At the PBEsol on HSE06 geometries level, Mn on Zr's site in monoclinic ZrO2 in P21/c (charge 0, spin 3/2, about C1 symmetry, nucleus: Zr with 7 O at 2.04 to 2.26 Å, 3.12 Å from the atom with the most spin) (remark: not checked against measurements) shows a C_Q(⁹¹Zr) of -19.5 MHz.